| crystal | method | minimum atom–atom distance between film and substrate [Å] | dipole-induced potential shift at the interface [eV] |
|---|---|---|---|
| PtGe (011)/TiS₂ (0001) interface | r2SCAN+rVV10 | 2.32 | -1.05 |